Simulation summary

We ran r2SCAN meta-GGA on tetragonal Ga3Ni2Co2Hf [P-4m2, No. 115] (remark: doubtful: the cell and its end members may not have kept one structure) and found that its E_mix (ref. HfCo4Ga3 and HfNi4Ga3, both P4/mmm) is 25.94 meV atom⁻¹.